First-principles data

Compound & System & Method & Remark & Binding energy of the Cu 2p3/2 photoemission line (zero at the Fermi level, calibrated using one measured line) [eV] & Cu 2p3/2 CLS relative to the substrate component [eV] \\
\hline
clean Cu(111) & surface Cu atom (bonded to 9 Cu, and to Sb of the adsorbate; level with the adsorbate-free surface's top heavy atom; one of 3 alike) beside intact adsorbed SbMe3, at a coverage of 1.14/nm² & RPBE ΔSCF on r²SCAN+rVV10 geometries & its lab check passed, but had no case like this & 932.85 & 0.04 \\